DFT results

Q: What does HSE give for ScInO3 (space group Pnma, no. 62)?
A: The calculated band-gap energy is 4.45 eV.

Task: estimate the PBEsol+DMFT result for Ni2Ta4S7O5 (space group Amm2, no. 38).
Answer: calculated band-gap energy 0.00 eV

Q: What does HSE give for FrLiHgTeSe (space group C2221, no. 20)?
A: The calculated band-gap energy is 1.50 eV.

Q: What does HSE give for ZrNiCuSi2 (space group I-4m2, no. 119) (uniaxially strained by +2.4% along [100], zero transverse strain)?
A: The calculated band-gap energy is 0.00 eV.

Task: estimate the HSEsol result for Cu2InBSe4 (space group I-4).
Answer: calculated band-gap energy 1.80 eV

Task: estimate the optPBE-vdW result for MgScPtAu (space group F-43m, no. 216).
Answer: calculated band-gap energy 0.00 eV

Q: What does HSE give for MgZn5S4Se2 (space group P3m1, no. 156) (using the CdZn5S4Se2 cell parameters)?
A: The calculated band-gap energy is 2.73 eV.

Task: estimate the evGW@r2SCAN result for InAl5N4As2 (space group R3, no. 146) ((0001)-plane biaxial strain: +2.4%).
Answer: calculated band-gap energy 2.27 eV

Measurements on unstrained HgS (α, P3121) find a band gap of 2.03 eV (direct).
Q: What does DD-r2SCANH give for cinnabar (HgS) (space group P3221, no. 154) (uniaxial strain ε = -0.75% along [0001])?
A: The calculated band-gap energy is 2.35 eV.

Q: What does HSE12 give for MgZnCd5Te7 (space group Cm, no. 8)?
A: The calculated band-gap energy is 2.06 eV.

Q: What does HSE give for Ge2SSeTe2 (space group C2)?
A: The calculated band-gap energy is 0.83 eV.

Task: estimate the PBEsol+DMFT result for PdO2F (space group C2221) (on the lattice of NiO2F).
Answer: calculated band-gap energy 0.00 eV

Q: What does HSE12s give for TaNbGe (space group I4mm) (on the lattice of TaNbSn)?
A: The calculated band-gap energy is 0.00 eV.

Q: What does GW (G0W0 from PBEsol) give for CdZn2S3 (space group Cc, no. 9)?
A: The calculated band-gap energy is 2.57 eV.

Q: What does HSE give for SrHfN2 (space group P4/nmm) (on the lattice of SrTiN2)?
A: The calculated band-gap energy is 2.28 eV.

Task: estimate the HSE result for TiPtZn (space group P-3m1, no. 164).
Answer: calculated band-gap energy 0.00 eV